First-principles data

Crystal  Space group  Method  Remark  Bulk modulus [GPa]
TaZrVN3  P3, no. 143  GGA-PBEsol  -  270
AuCu2AsTe4  I-42m, no. 121  PET-OMat-S (machine-learned potential)  -  51
Sc2CuZn3  R-3m  GGA-PBEsol  -  99
BaInP  P3m1  PET-OMat-S (machine-learned potential)  -  32
La2AgSi  Pmmm, no. 47  MACE-MPA-0 (machine-learned potential)  doubtful: it relaxed to a cell whose proportions differ from the given one's by over 8%  51
CdAlInS4  I-4, no. 82  GGA-PBEsol  -  24
Al2HfZn3  P4/mmm, no. 123  PET-MAD-S 1.6 (machine-learned potential)  -  101
CaCuGa6  P4/mmm  MACE-MPA-0 (machine-learned potential)  -  55
BaPdZnGa  R3m  PET-MAD-S 1.6 (machine-learned potential)  -  54
Sr3STe2  I4/mmm, no. 139  GGA-PBEsol  -  39
ordered MgS0.2Se0.2Te0.6  R3m, no. 160  GGA-PBEsol  -  41
ordered Zn0.25Cd0.25Hg0.5Se0.25Te0.75  Pmm2, no. 25  PET-OMat-S (machine-learned potential)  -  37
Pd3Cu2AuIn6  R-3, no. 148  MACE-MPA-0 (machine-learned potential)  -  70
Mg3Cu6Al2Ga  C2/m, no. 12  PET-OMAD-S (machine-learned potential)  -  91
AgCdI3  C2/m  PET-OMAD-S (machine-learned potential)  -  14
ordered GaAs0.25P0.25Sb0.5  I-4, no. 82  GGA-PBEsol  -  63